cubic Hg3MnSe4 [P-43m, cubic]
functional: HSEsol
magnetization M: 0.62 μB/atom

hexagonal CsVCl3 (cesium trichlorovanadate(II)) [P63/mmc, hexagonal], +0.5% biaxial strain in the (0001) plane
functional: vdW-DF2
remark: doubtful: the run may have ended in a false, metastable or unconverged electronic or spin state
magnetization M: 0.45 μB/atom

VMoCo8 [P4/m]
functional: AM05
remark: doubtful
magnetization M: 0.86 μB/atom

tetragonal CuMn3Pt12 [P4/mmm, tetragonal]
functional: r2SCAN+rVV10
magnetization M: 0.83 μB/atom

FePt2Ni6 [C2/m]
functional: r2SCAN
magnetization M: 0.90 μB/atom

trigonal CrCsO6S [P312, trigonal], on the lattice of CsMoSO6
functional: PBEsol
magnetization M: 0.11 μB/atom

tetragonal F2MoOTl [P4/mmm, tetragonal]
functional: vdW-DF-cx
remark: doubtful
magnetization M: 0.00 μB/atom

tetragonal CoNi5Ti [I4mm, tetragonal]
functional: PBEsol
magnetization M: 0.55 μB/atom